Within DD-PBE0 on HSE06 geometries, Mg on Si's site next to interstitial Cu in α-quartz SiO2 (P3221) (charge +2, spin 3/2, about C1 symmetry, nucleus: Cu with 3 O at 1.85 to 1.94 Å, part of the defect, 3.95 Å from the atom with the most spin) (remark: transition-metal guests' couplings missed their lab check; the orbital term is left out, and may be large) is found to have a dipolar ⁶³Cu hyperfine coupling A_dip (A∥ = A_iso + 2A_dip) of -102 MHz.